r²SCAN+rVV10 run on La8Te4SeS3 (R-3m) finished: B0 = 70 GPa
r2SCAN run on AlMg5Y6 (Cmmm) finished: B0 = 47 GPa